Simulation summary

As measured, ZnO (P63mc) has a density of 5.66 g/cm³ (300 K). r²SCAN predicts that ZnO [R3m] has a theoretical density of 5.724 g cm⁻³, an average nearest-neighbor distance of 1.971 Å, a cell length a of 3.229 Å, a c lattice constant of 23.53 Å and an average distance from the Zn site to its 4 nearest neighbors of 1.972 Å.